HSE06 hybrid DFT predicts that Co on Ge's site in rutile GeO2 (P42/mnm) (charge 0, spin 1/2, about D2h symmetry, nucleus: Co with 6 O at 1.87 Å, part of the defect and with the most spin) (remark: transition-metal guests' couplings missed their lab check; the orbital term is left out, and may be large) has a smallest-magnitude principal value of the ⁵⁹Co hyperfine tensor of 15.3 MHz, a cobalt-59 hyperfine coupling tensor eigenvalue with the second-largest absolute value of 49.7 MHz, a largest-magnitude principal value of the ⁵⁹Co hyperfine tensor of -414 MHz and a core-polarization contribution to the isotropic hyperfine coupling of ⁵⁹Co of -263 MHz.